- c-BN, +2% (111) biaxial strain: PBEsol static dielectric constant 7.1; vs measured: unstrained BN (zincblende, F-43m): static permittivity = 7.1
- Pt4Cu3Al (#139), -2% (001) biaxial strain: OFR2 density of states within about 0.2 eV of the Fermi level 0.418 states/eV per atom
- FeRhO4 (#44): r2SCAN density of states within about 0.4 eV of the Fermi level 0.375 states/eV per atom, spin polarisation near the Fermi level -6.75 %, largest spin moment on one atom 1.609 μB
- Fe2CoNi (#123), -3% (110) biaxial strain: PBEsol volume 10.5 Å³ per atom